{"compound": "KLaZrSnO6", "space_group": "#139", "method": "r2SCAN+D3(BJ)-ATM", "remark": "doubtful: the cell and its end members may not have kept one structure", "mixing energy relative to KLaSn2O6 and KLaZr2O6 in the P4/mmm structure [meV/atom]": -15.77}